{"compound": "Ga2SbBi", "space_group": "R3m", "method": "DFT-PBE", "density of electronic states g(E) within roughly 0.4 eV on either side of the Fermi level [states/eV per atom]": 0.096}
{"compound": "Hg2ZnSeTe2", "space_group": "I-4m2", "system": "(100) surface, 9.0 Å film", "method": "DFT-PBE", "surface energy [J/m²]": 0.14}
{"compound": "Ni7Si4", "space_group": "P-6m2", "method": "DFT-PBE", "remark": "doubtful: the average over energy may be far from the value at the Fermi level itself, and can even change the other way", "density of electronic states g(E) within roughly 0.4 eV on either side of the Fermi level [states/eV per atom]": 0.504}
{"compound": "Co2RhRu2(11-20) surface", "space_group": "R3m", "system": "6.5 Å film", "method": "DFT-PBEsol", "net magnetization [μB/atom]": 0.60}
{"compound": "Sc2YLaO6", "space_group": "Pmn2_1", "method": "DFT-PBEsol", "average distance from Y to its 8 nearest neighbors [Å]": 2.484}
{"compound": "ordered Ge0.4375Si0.5625", "space_group": "P3m1", "method": "GFN1-xTB (tight binding)", "calculated largest spacing between adjacent energy levels near the Fermi level [eV]": 0.203, "calculated highest occupied to lowest unoccupied eigenvalue gap [eV]": 0.203}
{"compound": "Hf3Si3N8", "space_group": "C2", "method": "DFT-PBE", "remark": "doubtful", "mh* (harmonic average over directions) [m₀]": 3.375}
{"compound": "PtFeMn(11-20) surface", "space_group": "P3m1", "system": "3.9 Å film", "method": "DFT-PBEsol", "remark": "doubtful: it includes the strain energy of another functional's geometry", "surface energy [J/m²]": 3.03}